- FeIn(BO3)2 (space group R-3), (01-12) surface, ending in half a plane of O over half a plane of B2O2, half a plane of O and FeIn: r²SCAN+U γ_surf 1.06 J/m2
- cubic Sr2NF(210) surface (space group Fd-3m, cubic), top layer Sr, then Sr2N2F2: r²SCAN γ_surf 0.84 J/m2
- orthorhombic Al2CuSi2O7F2(010) surface (space group Pnma, orthorhombic), top layer F, then Al: r²SCAN γ_surf 0.91 J/m2
- tetragonal Pt5Co4(301) surface (space group I4/mmm, tetragonal), top layer Pt5Co4, then Pt5Co4: r²SCAN γ_surf 1.76 J/m2
- trigonal Nb2Ta7(10-10) surface (space group P-3m1, trigonal), top layer Ta2Nb, then 3 Ta: r²SCAN γ_surf 2.80 J/m2
- rhombohedral Ag3NSeO3(11-20) surface (space group R3c, rhombohedral), top layer Ag, then O: r²SCAN γ_surf 0.48 J/m2
- YScZn2Sn2 (space group P63/mmc), (10-10) surface, ending in ZnSn over YSc: r²SCAN γ_surf 1.37 J/m2
- monoclinic CaNb2O21P6(11-1) surface (space group C2/m, monoclinic), top layer half a layer of O, then Ca: r²SCAN γ_surf 0.85 J/m2
- tetragonal TiZr4HfSi4(201) surface (space group P4/m, tetragonal), top layer 2 Si, then 2 Zr: r²SCAN γ_surf 1.96 J/m2
- SrZn(CO3)2 (space group R-3), (0001) surface, ending in half a plane of Zn over CO3: r²SCAN γ_surf 0.67 J/m2
- shandite-type SnInCo3S2(0001) surface, top layer half a layer of In, then S: r²SCAN γ_surf 0.92 J/m2
- hexagonal Mo3TlSe3(21-30) surface (space group P63/m, hexagonal), top layer Se, then half a layer of Mo2Se4, Tl, 2 Mo, Se and 2 Mo: r²SCAN γ_surf 0.17 J/m2
- orthorhombic PdTl2Se2(110) surface (space group Pbam, orthorhombic), top layer Tl, then Se: r²SCAN+rVV10 γ_surf 0.47 J/m2
- LaAsS3 (space group Pna21), (100) surface, ending in S (out of AsS) over As (out of AsS), La, S, S, S, S, La, AsS, AsS and La: r²SCAN γ_surf 0.48 J/m2
- tetragonal Pd2CaAs2(103) surface (space group I4/mmm, tetragonal), top layer Pd, then As: r²SCAN γ_surf 0.62 J/m2
- monoclinic Co2NiSe4(20-1) surface, top layer Se, then Co: r²SCAN γ_surf 0.35 J/m2
- orthorhombic TiAg2SrS4(001) surface (space group I222, orthorhombic), top layer Ag, then 2 S: r²SCAN γ_surf 0.33 J/m2
- orthorhombic CuHf2Si4(001) surface (space group Cmcm, orthorhombic), top layer CuHf2Si4, then CuHf2Si4: r²SCAN γ_surf 1.88 J/m2
- orthorhombic PtBi3O7(010) surface (space group C2221, orthorhombic), top layer half a layer of O, then 2 Bi, half a layer of O and 4 O: r²SCAN γ_surf 0.76 J/m2
- monoclinic CoGe(31-2) surface, top layer Ge, then CoGe: r²SCAN γ_surf 1.77 J/m2
- tetragonal AgLa3(100) surface (space group P4/mmm, tetragonal), top layer half a layer of La, then LaAg: r²SCAN γ_surf 0.87 J/m2
- TaS4 (space group C2/c), (010) surface, ending in S over 2 S: r²SCAN+rVV10 γ_surf 0.16 J/m2
- orthorhombic FeHoO3(001) surface, top layer 2 O, then O: r²SCAN+U γ_surf 1.56 J/m2
- hexagonal Bi2SrO6(0001) surface (space group P63/mcm, hexagonal), top layer half a layer of Sr, then 3 O: r²SCAN γ_surf 0.73 J/m2